DFT results

compound & symmetry & system & method & remark & heat of formation [eV atom⁻¹] \\
\hline
VCo$_{2}$NiSi$_{2}$ & P2$_{1}$/m & - & DFT-PBE & doubtful: it includes the strain energy of another functional's geometry & -0.48 \\
GaB$_{3}$P$_{4}$ & Amm2 & Ima2 order & DFT-PBEsol & - & -0.21 \\
Zr3Ti2N5 & I4/mmm & - & DFT-PBEsol & - & -1.90 \\
ordered ZrGe$_{0.5}$Si$_{0.5}$O$_{4}$ & I$\bar{4}$ & - & DFT-PBE & doubtful: it includes the strain energy of another functional's geometry & -2.78 \\
Al8P2Bi3Sb3 & P3m1 & - & SCAN & doubtful: it includes the strain energy of another functional's geometry & -0.16 \\
barium hafnium sulfide & P6$_{3}$/mmc & - & PET-OMat-S (machine-learned potential) & - & -1.79 \\
Al$_{3}$PAs$_{2}$ & Cc & - & DFT-PBE & - & -0.53 \\
ordered Nb$_{0.5}$Ta$_{0.5}$Si & Immm & - & DFT-PBEsol & - & -0.35 \\
Mg6SiO8 & P63mc & - & DFT-PBE & doubtful: it includes the strain energy of another functional's geometry & -2.03 \\
MgCd2SSe2 & P-3m1 & - & DFT-PBE & - & -0.72 \\
In$_{6}$GaNAs$_{6}$ & R3m & - & DFT-r2SCAN & - & -0.18 \\
ordered TaW$_{0.5}$Mo$_{0.5}$Se$_{4}$ & P3m1 & - & DFT-r2SCAN & doubtful: it includes the strain energy of another functional's geometry & -0.76 \\